r²SCAN+rVV10 gives a free-standing (100) film of 6 cation layers cut from polar orthorhombic (Pca21) HfO2 (polar axis c, at +3% biaxial strain, bare) (remark: not checked against measurements) a parent-crystal energy at the film's strain, referenced to the bulk monoclinic P21/c phase at zero strain of 131.0 meV per cation.
one-shot HSE06 on r²SCAN+rVV10 orbitals and geometries predicts that a free-standing Hf<sub>0.5</sub>Zr<sub>0.5</sub>O<sub>2</sub> slab (parent phase: tetragonal P42/nmc, orientation: (001), cation layers: 6) (indexed on a 3.6 × 3.6 × 5.2 Å cell, Hf and Zr in alternate planes, at +1.5% biaxial strain, bare, held to its symmetry) (remark: not checked against measurements) has a parent-crystal energy at the film's strain, referenced to the bulk monoclinic P21/c phase at zero strain of 157.1 meV per cation.